At the one-shot HSE06 on r²SCAN+rVV10 orbitals and geometries level, a freestanding (001)-oriented HfO2 thin film 6 cation layers thick, cut from the ferroelectric orthorhombic Pca2_1 phase (polar axis c, 1×2 cell, with 2 × (OH⁻ added on the positive face and H⁺ added on the negative face), doped with 1 Al for Hf and 1 F for O per 52 Å² cell, dopants in the outermost cation layer at the polarization's negative face) (remark: the same calculation in r2SCAN+rVV10 missed its lab check) shows a segregation energy from the film's middle (negative if favorable) of -1.584 eV per Al.